{"formula": "self-trapped holes (peroxide, charge state +2) in amorphous In-Zn-O (In:Zn = 1:5)", "case": "on atoms within a few Å of an O site at the top of the valence band, originally bonded to Zn at 1.90 Å, Zn at 1.98 Å, Zn at 1.98 Å, Zn at 2.18 Å, Zn at 2.29 Å, Fermi level at the conduction band minimum, against the perfect film", "xc": "DD-PBE0", "remark": "a learned potential made the glass; not checked against measurements, and a related check on crystals missed; one site in one model", "formation energy in charge state +2 [eV]": 3.35}
{"formula": "SiH₃(ads) on Si-precovered Ru(0001) with an Si areal density of 11.8 × 10^14 cm⁻²", "case": "1.02 nm² surface supercell", "xc": "RPBE//rev-vdW-DF2", "remark": "the same calculation in rev-vdW-DF2 missed its lab check on clean surfaces; the surface itself rearranges; the layer rearranges into a lower form than its reference", "formation energy relative to SiH₄(g) and H₂(g) [eV]": -0.62, "coverage-induced change in adsorption energy from the clean surface (positive if weaker) [eV]": 1.33}
{"formula": "adsorbed Ta(NH)Cl₂ on ε-TaN(10-11) (N termination)", "xc": "optB88-vdW//rev-vdW-DF2", "remark": "the same calculation in rev-vdW-DF2 missed its lab check; some starts fell apart, so it may be short-lived", "formation energy (reference phases: Ta(s), HCl(g), NH₃(g), H₂(g)) [eV]": -5.97}
{"formula": "IrI2 adsorbed on Ir(111)", "xc": "RPBE//rev-vdW-DF2", "remark": "the same calculation in rev-vdW-DF2 missed its lab check", "reaction energy of formation from solid iridium, gaseous HI and gaseous H₂ [eV]": -1.16}
{"formula": "O interstitial in an amorphous In-Zn mixed oxide (In:Zn = 1:3 by moles of metal)", "case": "at a site where it rests at charge 0 as a peroxide ion, with O bonded to Zn at 1.98 Å, In at 2.13 Å, and O bonded to Zn at 1.95 Å, Zn at 2.16 Å, Zn at 2.19 Å, Fermi level at the conduction band minimum, against ½O2", "xc": "r2SCAN meta-GGA", "remark": "a learned potential made the glass; not checked against measurements, and a related check on crystals missed; a single hole may be bound too weakly; one site in one model", "formation energy in charge state -1 [eV]": -0.01}
{"formula": "interstitial H near the interface of HfO2 on In-terminated InP(001)", "case": "1.5 Å into the InP from interface 2, the lower cation-terminated (001) face of InP against HfO2, bonded to 1 P at charge +1, bonded to 1 P at charge -1, Fermi level at the VBM of InP, against H2 molecules", "xc": "HSE06 hybrid DFT", "remark": "one site in one model; a charge may be bound only by the small cell; not checked against measurements", "defect formation energy in charge state 0 [eV]": 0.76}
{"formula": "substitutional F on the O site in amorphous In-Ga-O (In:Ga = 1:2)", "case": "O site, d(Ga–O) = 1.86, 1.87, 2.06 Å in the defect-free cell, EF = E_CBM, chemical potentials from ½F₂ and ½O₂", "xc": "DD-PBE0", "remark": "a learned potential made the glass; not checked against measurements; one site in one model", "formation energy in charge state +1 [eV]": -0.28}
{"formula": "Ti(NH)Br4 adsorbed on N/Ti-terminated TiN(100)", "xc": "optB88-vdW//rev-vdW-DF2", "remark": "the same calculation in rev-vdW-DF2 missed its lab check", "formation energy (reference phases: Ti(s), HBr(g), NH₃(g), H₂(g)) [eV]": -8.95}
{"formula": "substitutional F at the O site in amorphous InGaZnO₄ quenched at 270 K/ps", "case": "O site, host distances d(O–Ga) = 1.88, 1.91 Å, d(O–Zn) = 2.09 Å, d(O–In) = 2.28 Å, EF = E_CBM, μ = ½E(F₂) and ½E(O₂)", "xc": "DD-PBE0", "remark": "a learned potential made the glass; not checked against measurements; one site in one model; may include the glass's own relaxation; the ion has left its site, so it's more like an interstitial near a neutral vacancy; includes a lasting rearrangement of the glass", "formation energy in charge state -1 [eV]": 0.28}
{"formula": "substitutional N at the O site in amorphous Ga₂O₃", "case": "O site, d(Ga–O) = 1.82, 1.84, 1.89 Å in the defect-free cell, EF = E_CBM, chemical potentials from ½N₂ and ½O₂", "xc": "HISS", "remark": "a learned potential made the glass; not checked against measurements, and a related check on crystals missed; one site in one model", "formation energy in charge state +1 [eV]": 6.31, "formation energy in charge state -1 [eV]": 3.07}
{"formula": "substitutional N on the O site in amorphous In-Zn-O (In:Zn = 5:1)", "case": "O site with d(O–Zn) = 1.90 Å and d(O–In) = 2.09, 2.22 Å in the defect-free cell, εF at CBM, μ = ½E(N₂) and ½E(O₂)", "xc": "r2SCAN meta-GGA", "remark": "a learned potential made the glass; not checked against measurements, and a related check on crystals missed; one site in one model; in a larger cell the conduction band may take its electrons", "formation energy in charge state +1 [eV]": 4.16}
{"formula": "V_Si near the fully strained Si₀.₅Ge₀.₅/Si(001) heterointerface", "case": "3.4 Å into the Si from interface 1, at a site bonded to 4 Si, Fermi level at the VBM of Si0.5Ge0.5, against Si", "xc": "HISS", "remark": "one site in one model; not checked against measurements", "defect formation energy in charge state +2 [eV]": 5.17, "defect formation energy in charge state +1 [eV]": 4.83, "defect formation energy in charge state 0 [eV]": 4.79, "defect formation energy in charge state -2 [eV]": 5.80}
{"formula": "self-trapped holes (peroxide, charge state +2) in amorphous Ga-Zn-O (Ga:Zn = 1:5)", "case": "on atoms within a few Å of an O site at the top of the valence band, originally bonded to Zn at 1.91 Å, Zn at 1.92 Å, Zn at 2.06 Å, Zn at 2.08 Å, Fermi level at the conduction band minimum, against the perfect film", "xc": "HSE06 (relaxed in HSE06)", "remark": "a learned potential made the glass; not checked against measurements, and a related check on crystals missed; one site in one model", "formation energy in charge state +2 [eV]": 4.24}
{"formula": "MoCpN(CO)2 adsorbed on Mo(110)", "xc": "RPBE//rev-vdW-DF2", "remark": "the same calculation in rev-vdW-DF2 missed its lab check", "E_f [Mo(s)/CH₄(g)/H₂O(g)/NH₃(g)/H₂(g) references] [eV]": 6.68}
{"formula": "BBB adsorbed on Ru/Si-terminated CsCl-type RuSi(110)", "xc": "rev-vdW-DF2", "remark": "this method missed its lab check; the surface itself rearranges", "formation energy relative to BH₃(g) and H₂(g) [eV]": -1.53}
{"formula": "CH₃C(CH)CH₂ on Si-terminated hexagonal MoSi₂(10-11)", "xc": "RPBE//rev-vdW-DF2", "remark": "the same calculation in rev-vdW-DF2 missed its lab check", "formation energy relative to CH₄(g) and H₂(g) [eV]": 4.15}
{"formula": "Al(CH₃CH(CH₂)CH₃)Cl adspecies on (110)-oriented NiAl ending in a mixed Al/Ni layer", "xc": "optB88-vdW//rev-vdW-DF2", "remark": "the same calculation in rev-vdW-DF2 missed its lab check", "formation energy (reference phases: Al(s), CH₄(g), HCl(g), H₂(g)) [eV]": -0.20}
{"formula": "Mo(HI)NI₃ adsorbed on the Mo/N-terminated (001) surface of β-Mo₂N", "xc": "RPBE//rev-vdW-DF2", "remark": "the same calculation in rev-vdW-DF2 missed its lab check; a bond is so stretched that an adsorbate may be little more than its pieces; close to its periodic image, so may depend on the cell's size; some starts fell apart, so it may be short-lived", "formation energy (reference phases: Mo(s), HI(g), NH₃(g), H₂(g)) [eV]": -3.01}
{"formula": "SiCl₂CH₃ adsorbed on the Si-terminated NiSi₂(111) surface", "xc": "optB88-vdW//rev-vdW-DF2", "remark": "the same calculation in rev-vdW-DF2 missed its lab check", "formation energy referenced to gas-phase CH₄, SiH₄, HCl and H₂ [eV]": -2.52}
{"formula": "oxygen vacancy (V_O) close to the interface between amorphous Al₂O₃ and amorphous SiO₂", "case": "5.2 Å from interface 1 on the amorphous Al₂O₃ side, bonded to 4 Al atoms, EF at the valence-band top of amorphous Al₂O₃, relative to molecular O₂", "xc": "r2SCAN meta-GGA", "remark": "one site in one model; a nearby site is lower; a lower state of another sort isn't counted; includes a wider rearrangement of the stack; a lower structure may be missing; not checked against measurements", "defect formation energy in charge state +2 [eV]": 0.16}
{"formula": "F_O in amorphous In-Ga-Zn-O (In:Ga:Zn = 1:4:1)", "case": "O site, d(Ga–O) = 1.80, 1.81, 2.03 Å in the defect-free cell, EF = E_CBM, chemical potentials from ½F₂ and ½O₂", "xc": "r2SCAN meta-GGA", "remark": "a learned potential made the glass; not checked against measurements; one site in one model", "formation energy in charge state +1 [eV]": -0.69}
{"formula": "cyclo[CH(SiI₂)CHCHCHCH] bound to the Si termination of MnP-type RhSi(011) (indexed with b < a < c)", "xc": "RPBE//rev-vdW-DF2", "remark": "the same calculation in rev-vdW-DF2 missed its lab check", "formation energy referenced to gas-phase HI, SiH₄, CH₄ and H₂ [eV]": 4.21}
{"formula": "CH₂CH adsorbed on the Al-terminated Al₃Ta(110) surface", "xc": "optB88-vdW//rev-vdW-DF2", "remark": "the same calculation in rev-vdW-DF2 missed its lab check", "formation energy relative to CH₄(g) and H₂(g) [eV]": 2.14}
{"formula": "SiHF₂ adsorbed on Ni-terminated δ-Ni₂Si(100) (axes b < a < c)", "xc": "optB88-vdW//rev-vdW-DF2", "remark": "the same calculation in rev-vdW-DF2 missed its lab check", "ΔE_form with HF, SiH₄ and H₂ gases as the energy reference [eV]": -3.93}